{"formula": "Al4P2AsSb", "sg": "P3m1", "xc": "optPBE-vdW", "bulk modulus B0 [GPa]": 66}
{"formula": "KBiF6 (potassium hexafluorobismuthate(V))", "sg": "R-3", "xc": "PBEsol", "bulk modulus B0 [GPa]": 13}
{"formula": "CaLa2Ag6", "sg": "P6/mmm", "xc": "PET-OMat-S (machine-learned potential)", "ΔEf [eV/atom]": -0.30}
{"formula": "Cu2HgGeSeTe3", "sg": "Cm", "xc": "rSCAN", "remark": "doubtful: it includes the strain energy of another functional's geometry", "ΔEf [eV/atom]": -0.18}
{"formula": "Al2Si2O7", "sg": "Fd-3m", "case": "on the lattice of Sc2Si2O7", "xc": "rSCAN", "CBM effective mass [m₀]": 0.35}
{"formula": "wurtzite-stannite Cu2CdGeS4", "sg": "Pmn21", "xc": "HLE17", "CBM effective mass [m₀]": 0.23}
{"formula": "AgAuSn", "sg": "F-43m", "xc": "AM05", "calculated band gap [eV]": 0.00}
{"formula": "CoNiCu3", "sg": "Imm2", "case": "under 5 GPa", "xc": "PBEsol", "DOS within ~0.2 eV of EF [states/eV per atom]": 0.968, "spin polarization P close to the Fermi level [%]": -60.45, "largest on-site spin moment [Bohr magnetons]": 1.525}